DFT results

r2SCAN+rVV10 run on MgF2(110), top Mg atom (originally bonded to 5 F) carrying 1 NMe2 (the surface has 1 F fewer), 1.58 nm² supercell finished: q_Bader(Mg) = 1.78 e, total Bader charge of the ligands = -0.83 e, outward displacement of the Mg atom = 0.15 Å, shortest Mg–surface bond length = 2.03 Å, Nb(Mg–surface), remaining = 5
r2SCAN+rVV10 run on clean MgO(100) slab, top Mg atom (originally bonded to 5 O) carrying 1 Me2amd (the surface has 1 H on its O atoms; Me2amd = N,N'-dimethylacetamidinate), 1.41 nm² supercell (remark: a state may be metastable) finished: q_Bader(Mg) = 1.75 e, total Bader charge of the ligands = -0.85 e, outward displacement of the Mg atom = 0.20 Å, shortest Mg–surface bond length = 2.05 Å, Nb(Mg–surface), remaining = 5
r2SCAN run on monoclinic zirconium oxide [P21/c], interstitial Mg (Mg_{i}) (remark: this charge state isn't settled) finished: net atomic charge of Mg from Bader analysis, defect charge state 0 = 1.65 e